Simulation summary

formula  space group  case  method  valence band maximum below the vacuum level [eV]
Mg5NiO6 (10-1)  C2/m  Mg5NiO6 termination above Mg5NiO6, from the bulk band edges  DFT-HSE06  5.8
rock-salt SrO (210)  Fm-3m  SrO termination above SrO, from the bulk band edges  DFT-HSE06  4.6
AgInMo2O8  P-3m1  (10-11) surface, ending in half a plane of Ag over O, from the bulk band edges  DFT-HSE06  8.4
alpha-AgF2 (010)  Pbca  F termination above Ag, from the bulk band edges  DFT-r2SCAN  7.8